{"compound": "Ho6WO12", "space_group": "R-3", "system": "at 600 K", "method": "r2SCAN", "median free path (heat carriers) [nm]": 17, "median speed (heat carriers) [km/s]": 2.6, "median lifetime (heat carriers) [ps]": 6.3}